compound; space group; system; method; remark; result
Sn2Ta2La; I4/mmm; -; DFT (r2SCAN); -; "crystal density 10.19 g/cm^3; average nearest-neighbor distance 2.939 Å; unit-cell parameter a 4.251 Å; unit cell dimension c 13.31 Å; ⟨d⟩ from the Sn site to its 5 NNs 2.849 Å"
IrNi7; Fm-3m; +1.5% uniaxial strain along [001]; DFT-PBEsol; -; net magnetization 0.50 μB/atom
PbAlPd2; P21/c; -; PET-MAD-S 1.6 (machine-learned potential); -; enthalpy of formation -0.51 eV atom⁻¹
Co2BaSi; P63/mmc; -; rMS-RPBEl; -; net magnetization 0.68 μB/atom
C6N6O3; P21/c; external pressure of 2 GPa; r2SCAN+D3(BJ); -; wavenumber of the lowest-lying optical phonon at the Brillouin zone centre (negative if imaginary) 23.50 cm⁻¹
Ni5CoFe; R3m; -; EAM (force field); -; V/N 11.0 A^3/atom
Ga3Al2N2P3; Cm; -; DFT-PBEsol; -; V/N 16.0 A^3/atom
InAu5; P2/m; -; HSE12; -; N(E) within ~0.2 eV of E_F 0.225 states/eV per atom
TaLiS3; Pnma; under biaxial strain of +3% in the (010) plane, other dimensions fixed; DFT-PBEsol; -; "direction-averaged hole mass m_h (harmonic mean) 0.835 m_0; E_strain 14.54 meV/atom; average in-plane stress (tensile positive) 4.130 GPa"
SnZnH6; R-3; -; hybrid DFT (HSE06); doubtful: it includes the strain energy of another functional's geometry; enthalpy of formation 0.36 eV atom⁻¹
ordered Mg0.125Cd0.5Zn0.375S; P3m1; uniaxial ε_[0001] = +1.6%, ε_⊥ = 0; DFT-PBEsol; -; m_e* 0.15 m_0
MoIr3Ni2; C2/m; -; DFT-PBEsol; -; wavenumber of the lowest-lying optical phonon at the Brillouin zone centre (negative if imaginary) 114.4 cm⁻¹